DFT results

amorphous InGaZnO4 of low density (5.24 g/cm³), O atom (bonded to 1 In, 1 Ga and 1 Zn; 2.63 Å from the defect) at an O vacancy holding two H (charge +2; as one H on metal and a hydroxyl; the missing O was bonded to 2 In and 2 Zn; nearest metals In at 2.0 Å, In at 2.2 Å, Zn at 2.2 Å, Zn at 2.3 Å and Ga at 3.4 Å) by r2SCAN (remark: not checked against measurements; a learned potential made the glass; without the cell's charged background, about 0.2 eV higher per unit of positive charge; with the core hole its sign may differ) => initial-state chemical shift of the O 1s binding energy from its mean in the defect-free film -0.08 eV, initial-state oxygen 1s core-electron binding energy minus that of the same atom without the defect 0.33 eV
Br-atom loss on electron ionization of gaseous CBrI3 (products: CI3⁺ + Br + 2 e⁻) by B2GP-PLYP-D3(BJ)//ωB97X-D3(BJ) (remark: this method's mean absolute error is over its lab check's limit) => 0 K thermochemical limit for the reaction 9.55 eV
α-quartz O2Si [P3_221, #154], complex of an arsenic dopant on a silicon site and a phosphorus dopant on a silicon site (As_Si–P_Si), charge -1, spin 1/2, about C1 symmetry, nucleus: As with 3 O at 1.82 to 2.07 Å, part of the defect and with the most spin by r²SCAN on HSE06 geometries (remark: this charge is never the stable one; the isotropic part lacks core polarization; in a test radical the isotropic part was over 25% off the all-electron value) => isotropic part of the ⁷⁵As hyperfine interaction -5.97 MHz, b(⁷⁵As) (anisotropic hf term, A∥ = a + 2b) 302 MHz
zinc-blende Ge0.5Si0.5 [F-43m, #216], iodine dopant on a germanium site (I_Ge), each chemical potential set to the energy per atom of the pure element by r²SCAN with HSE06 band edges (remark: not checked against measurements) => defect formation enthalpy with the Fermi energy at midgap 4.08 eV, energetically most favorable charge state, Fermi level halfway between VBM and CBM 1 e
Ru(0001), with a quarter layer of O in hcp hollows (2×2), C atom (in CH3; bonded to 3 H, and to 3 Ru of the surface) of reacted AlHMe2 (split into CH4Al (on O and Ru) and CH3 (on Ru)), coverage 0.99 per nm² by r²SCAN on r²SCAN+rVV10 geometries (remark: other products may be lower) => ground-state QTAIM charge of C -0.40 e, q_Bader(C) with the core hole (hole charge included) -1.18 e, increase in the adsorbate's Bader electron population with the core hole (an overestimate of the charge transfer) 0.70
dimer-reconstructed Si(100)-(2×1) surface with each dimer atom capped by one F, etch step (*Si)2(*SiF)Si• + C2F6(g) → (*Si)2(*SiF)SiF + CF3(CF2)(g) (the dangling bond taking F from C2F6), 1.18 nm² surface cell by transition-state theory on HSE06-D3(BJ)//r²SCAN+rVV10 (remark: this method missed its lab check on barriers; semilocal DFT tends to lower or remove radicals' barriers) => log10(rate/s⁻¹) per free site, from the gas at 1 Torr and 25 °C -16.7, log10(rate/s⁻¹) per free site, from the gas at 1 Torr and 250 °C -8.6, log10(rate/s⁻¹) per free site, from the gas at 1 Torr and 600 °C -4.1, log10 of the surface reaction rate constant in s⁻¹ at 25 °C, from the adsorbed state -8.2, log10 of the surface reaction rate constant in s⁻¹ at 250 °C, from the adsorbed state 0.9
Si adatom on the CsCl-type RuSi(210) surface with Si termination, ideal surface with the energetically preferred termination by r2SCAN (remark: this method missed its lab check on pure metals' adatoms; this ideal face wouldn't be stable in equilibrium) => hopping barrier along [001] 0.71 eV, migration energy perpendicular to [001] 1.30 eV
pyridine adsorbed on bare C54-TiSi2(001), molecular adsorption, coverage 0.64 nm⁻² by r²SCAN+rVV10 (remark: the thin slab distorts; the surface is metastable, as it has a lower form) => net QTAIM charge of the adsorbate -1.45 e, Φ(with adsorbate) − Φ(without adsorbate) -0.29 eV
gaseous germanium dichloride (GeCl2), Cl atom (bonded to Ge; one of 2 alike), isolated molecule by r²SCAN on r²SCAN+rVV10 geometries => ground-state QTAIM charge of Cl -0.55 e, q_Bader(Cl) with the core hole (hole charge included) 0.13 e
a-GaZnO (Ga:Zn = 1:5), Ga atom (neighbours O at 1.82, 1.84 and 1.88 Å; H at 1.64 Å; nearest metal Zn at 2.97 Å; 1.64 Å from the defect) at an O vacancy holding one H (charge +1; as H on metal; the missing O was bonded to 1 Ga and 2 Zn; nearest metals Ga at 1.9 Å, Zn at 2.0 Å, Zn at 2.6 Å, Zn at 2.8 Å and Zn at 2.9 Å) by HSE06 ΔSCF on r²SCAN geometries (remark: not checked against measurements; a learned potential made the glass; includes a lasting rearrangement of the glass; without the cell's charged background, about 0.2 eV higher per unit of positive charge) => Ga 2p core-level binding energy shift relative to the Ga average in the defect-free film 0.26 eV
non-crystalline Zn2SiO4, reaction Si-O + H2O → Si-OH + H-O of one molecule with one Si-O bond, one typical bond, r(Si–O) = 1.62 Å, CN(attacked Si) = 4 O, CN(leaving O) = 1 Si + 2 Zn, θ at O = 120°, 141° relative to the bond by rev-vdW-DF2 on r²SCAN+rVV10 geometries (remark: the same calculation in r2SCAN+rVV10 missed its lab check on reaction energies; a learned potential made the glass; other bonds change too; the search is unsure in glasses with a metal; the attacked bond doesn't fully break) => reaction energy relative to the gas-phase molecule and the pristine glass (negative = exothermic) 0.58 eV
monoclinic HfO2 [P21/c], interstitial H next to interstitial N, charge +2, C1 symmetry, local vibrational mode: the highest of 4, mainly a stretch of N-H by r2SCAN (remark: the structure may be metastable in r2SCAN) => Δω_harm (H→D at the defect) -868.4 cm^-1, ν(H)/ν(D) (harmonic, H → D at the defect) 1.365, change in harmonic vibrational frequency on ¹⁵N labelling of the ¹⁴N atom of the defect -7.5 cm^-1
AlHCl2(ads) on Ir(111) by rev-vdW-DF2 (remark: this method missed its lab check; a bond is so stretched that an adsorbate may be little more than its pieces) => E_ad (negative = bound) -3.09 eV, energy of formation from Al(s), HCl(g) and H2(g) -4.75 eV
amorphous HfOF2, reaction Hf(CH3)3* + F* + Al(CH3)3(g) → Hf(CH3)4* + AlF(CH3)2(g) at a top Hf atom (originally bonded to 6 F), 1.39 nm² cell by RPBE//r²SCAN+rVV10 (remark: not checked against measurements; one site of one small amorphous model) => energy of reaction for ligand uptake 0.94 eV
4H-CSi, interstitial iron atom (Fe_i), net magnetization 3 μB (q = +1), 2 μB (q = 0), metastable geometry for q = +1 by DD-r²SCAN + one-dimensional multiphonon theory with HSE06 coupling (remark: from an extrapolated curve; other routes probably dominate; such values missed their lab check badly, and real capture can be far faster) => direct multiphonon electron capture cross-section at 300 K, charge state +1 6.1e-21 cm², direct multiphonon-emission cross section for valence-band hole capture at 300 K, q = 0 2.1e-23 cm²
amorphous mixed oxide of indium, gallium and zinc in the atomic proportions 2:1:2, hydroxyl's O at interstitial H (charge +1) by LAK with a full core hole on r²SCAN geometries (remark: such values missed their lab check; a learned potential made the glass; some sites aren't minima in HSE06; some sites include a lasting rearrangement of the glass) => O K-edge XAS onset energy averaged over 14 sites (at a cross section of 0.25 Mb, broadened by 1 eV, aligned to the experimental ZnO peak) 533.44 eV, O K-edge onset (σ = 0.25 Mb, 1 eV broadening, calibrated to expt. ZnO peak, min. of 14 sites) 532.65 eV, photon energy at which the O K-edge absorption cross-section rises to 0.25 Mb (highest of 14 sites, 1 eV broadening, calibrated on the experimental ZnO peak) 534.50 eV, 1σ scatter of the O K-edge XAS onset over 14 sites 0.54 eV, mean O K-edge onset energy of the 3 sites coordinated by 2 In and 1 Zn (at a cross section of 0.25 Mb, 1 eV broadening, aligned to the experimental ZnO peak) 532.96 eV, mean O K-edge onset energy of the 3 sites coordinated by 1 In and 1 Zn (at a cross section of 0.25 Mb, 1 eV broadening, aligned to the experimental ZnO peak) 533.43 eV
F adatom on clean Cu(100), surface coverage 0.99 /nm² by vdW-DF2 (remark: the same calculation in r2SCAN+rVV10 missed its lab check) => energy of adsorption, negative when adsorption is favorable -4.04 eV, adsorption energy relative to ½ F2 -3.13 eV
transition state of the gas-phase reaction Hf(CH3O)3Cp + cyclo[CH2SiH2CH2SiH2] → Hf(CH2SiH2CH2SiH2OCH3)(CH3O)2Cp, singlet path; second reactant: a molecular model of a carbosilane ring of two Si; surface modeled: a low-k organosilicate by ωB97X-D3(BJ) => Si-O distance (forming bond) 1.82 angstrom, Mayer bond order of the forming Si-O bond 0.65
second transition state in the aqueous oxidation of the Si-Si bond of Si(OSiH3)(SiH3)2-SiH3 (a cluster model of silicon under its native oxide) by HO2⁻, 3 further explicit waters, etchant at 1 mol/L, multistep oxidation; at this point: Si-O forms and Si-O breaks by B3LYP-D4/C-PCM => Si(central)–Si(leaving) bond length 2.328 angstrom, magnitude of the imaginary frequency ν‡ 51 cm^-1, Si-O distance (forming bond) 2.739 angstrom, attack angle relative to the bond to the leaving group 47 deg
Al(N(CH3)2)(CH3)2 adsorbed on Al-terminated γ-TiAl(110) by r²SCAN+rVV10//rev-vdW-DF2 (remark: the same calculation in rev-vdW-DF2 missed its lab check; some starts fell apart, so it may be short-lived; the slab's lower magnetic state isn't used) => E_ad (negative = bound) -1.99 eV, formation energy ΔE_f with respect to solid aluminum and gaseous CH4, NH3 and H2 1.23 eV
β-Si3N4(0001) with 6.0 OH and 6.0 NH per nm², reaction O-H* + Ru(tmm)(CO)3 → O-Ru(CO)3(tmm·H)* (Ru(tmm)(CO)3 = tricarbonyl(trimethylenemethane)ruthenium) at a full inhibitor layer of bis(dimethylamino)dimethylsilane (bound by SiMe2(NMe2)2 + H* → SiC4H12N* + C2H7N; 2.0 per nm²), less one molecule per cell,, 1.50 nm² cell by r²SCAN+rVV10 (remark: the slab has a lower form) => Bader charge of the reacting O atom at the transition state -1.53 e, Bader charge of the reacting H atom at the transition state 0.22 e, Bader charge of the reacting Ru atom at the transition state 0.98 e, Bader charge of the reacting C atom at the transition state -0.18 e
elementary step N2H4* → 2NH2* on the Mo(110) surface by RPBE//rev-vdW-DF2 => forward activation barrier from the adsorbed reactant 0.27 eV, energy of the activated complex relative to the reactant in the gas phase -0.64 eV
m-ZrO2(-111) hydroxylated with 4.5 bridging OH nm⁻², reaction O-H* + HfCp(OMe)3 → O-Hf(C5H5)(OMe)2* + MeOH (HfCp(OMe)3 = (cyclopentadienyl)trimethoxohafnium), 1.33 nm² supercell by HSE06-D3(BJ)//r²SCAN+rVV10 (remark: not checked against measurements) => reaction energy before product desorption, relative to the separated reactants -3.38 eV, reaction energy between isolated reactants and isolated products -2.84 eV, gaseous product desorption energy 0.53 eV
AsGa, interstitial oxygen atom (O_i), charge 0, C1 symmetry, local vibrational mode: the 2nd highest of 2 by PBEsol at r²SCAN's lattice => harmonic vibrational frequency (64-site supercell, single k-point) 420 cm^-1
AlCl2 adsorbed on W(110) by RPBE//rev-vdW-DF2 (remark: the same calculation in rev-vdW-DF2 missed its lab check; a pose with a barely broken bond is lower; some starts fell apart, so it may be short-lived) => energy of formation from Al(s), HCl(g) and H2(g) -2.85 eV
Si3Ti5 [P6_3/mcm, #193], gold dopant on a silicon site (Au_Si) by r2SCAN (remark: not checked against measurements) => Au impurity formation energy, referenced to bulk Au and bulk Si 1.61 eV
amorphous In-Ga oxide (In:Ga = 3:1), O atom (bonded to 2 In and 1 Ga; 3.38 Å from the defect) at interstitial H (charge -1; as a hydroxyl; nearest metals In at 2.6 Å, In at 2.6 Å, In at 2.7 Å, Ga at 2.8 Å and Ga at 2.9 Å) by HSE06 on r²SCAN geometries (remark: such values missed their lab check; a learned potential made the glass; it may ionize in a larger cell; metals trap two of the electrons, and in HSE06 such forms are almost never as stable as charge +1) => C_Q(¹⁷O) 6.37 MHz
transition state 2 of the aqueous-phase Sn(OH)3-OSn(OH)3 + HF reaction (Sn–O scission, cluster model of SnO2), 4 further explicit waters, etchant at 1 mol/L, a path on which the metal first binds the new group; at this point: Sn-O breaks by ωB97M-V/SMD//B3LYP-D4 => Wiberg bond index of the Sn–O bond to the leaving group 0.05, central Sn atomic charge (IAO) 2.00 e, IAO atomic charge on the departing O atom -0.93 e
(10-10)-oriented AlN whose outermost Al atoms each carry one NH2 and whose outermost N atoms each carry one H, surface N atom (bonded to 3 H and Al; donating an H bond to F, donating an H bond to N; 0.1 Å above the adsorbate-free surface's top heavy atom) beside the adsorbed product of the step N-H* + WF6 → N-WF5* + HF, at a coverage of 1.08/nm² by PBEsol ΔSCF on r²SCAN+rVV10 geometries (remark: its lab check passed, but had no case like this; the product may have lower forms) => N 1s BE (vs. E_vac of the adsorbate-free surface, one-point calibration to experiment) 403.98 eV, N 1s CLS relative to the substrate component 3.04 eV
a-InZnO (In:Zn = 1:5), metal atom (of those within 4 Å) whose 1s level changes most at interstitial H (charge +1) by LAK ΔSCF on r²SCAN geometries (remark: not checked against measurements; a learned potential made the glass; without the cell's charged background, about 0.2 eV higher per unit of positive charge; most sites include a lasting rearrangement of the glass) => ΔE_B(Zn 2p) relative to the Zn average in the defect-free film (mean of 7 sites where the atom is Zn) 0.14 eV, lowest Zn 2p chemical shift from the mean zinc binding energy in the defect-free film (7 sites where the atom is zinc) -0.10 eV, shift in Zn 2p core-electron binding energy (ΔCEBE) from the Zn average of the film without defects, maximum of 7 zinc sites 0.57 eV
gas-phase reaction ReI(CO)5 → Re(CO)5 + I by a collision-limit estimate on CCSD(T)//PBE0-D3(BJ) (remark: not checked against measurements) => maximum possible log10 k∞ at 200 °C, k∞ in s⁻¹ -13.0, maximum possible log10 k∞ at 300 °C, k∞ in s⁻¹ -7.7, maximum possible log10 k∞ at 400 °C, k∞ in s⁻¹ -4.1
the gas-phase dissociative electron attachment e⁻ + TiCl3(NH2) → TiCl3⁻ + NH2 by PBE0-D3(BJ)//ωB97X-D3(BJ) (remark: not checked against measurements) => 0 K thermochemical limit for the reaction 1.24 eV